DFT results

HSE06+D3(BJ) gives USbAsO6 (space group Cm) (1 + 1 superlattice) (remark: doubtful) an electron effective mass of 5.98 m_e. SevenNet-l3i5 (machine-learned potential) predicts that Mg1 O1 Sc2 (space group R-3m) has a bulk modulus of 115 GPa. r2SCAN gives Au2 In1 Sb1 (space group Amm2) a density of states within about 0.4 eV of the Fermi level of 0.367 states/eV per atom. r2SCAN predicts that BaPtGaSn2 (space group I4mm) has a density of states within about 0.4 eV of the Fermi level of 0.358 states/eV per atom. r2SCAN+D3(BJ) gives an atomically thin sheet of Ca2 In2 S5 (two monolayers in the same orientation, sulfur above indium) an electron affinity of 4.66 eV. r2SCAN-L gives S1 Se1 Y1 (space group Pmmm) (SL with (m, n) = (1, 1)) (remark: doubtful: it includes the strain energy of another functional's geometry) a formation energy of -1.81 eV/atom. HSE06 gives Cu4 Ge2 S3 Se3 (space group Pmm2) (SL with (m, n) = (2, 2)) (remark: doubtful: it includes the strain energy of another functional's geometry) a formation energy of -0.37 eV/atom. PBEsol gives Co10 Cu1 Pd1 (space group P-6m2) (SL with (m, n) = (1, 1)) a magnetic moment of 1.33 μB/atom.